First-principles data

Task: estimate the r²SCAN+U and HSE06 result for MgCr5S8 [I-4m2].
Answer: maximum polar LO phonon wavenumber 412 cm-1

Q: What does r²SCAN and PBEsol+U give for Ca6Co(CN2)2N3 [P21212]?
A: The maximum polar LO phonon wavenumber is 2093 cm-1.